DFT results

1. manganese silicide MnSi2 in #139, (001) surface, film 7.3 angstroms in thickness: HSE magnetic moment 0.90 μB/atom
2. Co-Pd-Ni compound Co2Pd2Ni5, (100) thin film, ~10 Å thick, indexed on the ordered crystal's axes, outermost Co replaced by Fe: HSE magnetic moment 1.19 μB/atom
3. BaCo2F6 in P-31m: HSE magnetic moment 0.67 μB/atom
4. niobium vanadium nitride NbVN2 in #44, (100) surface, film 5.7 angstroms in thickness: GGA-PBEsol magnetic moment 0.23 μB/atom
5. K2CuO2, (110) film, about 11 Å thick (on the ordered crystal's own axes): HSE magnetic moment 0.20 μB/atom
6. Ru-Cu-Ir-Co compound Ru6CuIr2Co6 in #8: r²SCAN (remark: not the ground state) magnetic moment 0.88 μB/atom
7. Co-Ni compound Co3Ni in #194: r²SCAN magnetic moment 1.50 μB/atom
8. dysprosium nickel phosphide DyNi2P2 in #139: MS0 magnetic moment 0.95 μB/atom
9. Fe-Al compound Fe2Al3 in #139: LDA magnetic moment 0.02 μB/atom
10. strontium cobalt technetium oxide Sr2CoTcO6 in #87, (100) surface, film 5.5 angstroms in thickness: N12 (remark: not the ground state) magnetic moment 0.20 μB/atom
11. CsRbMgMnF6 in #47: RS-DDH magnetic moment 0.50 μB/atom
12. orthorhombic BaVS3, (110) surface, film 5.7 angstroms in thickness: HSE magnetic moment 0.20 μB/atom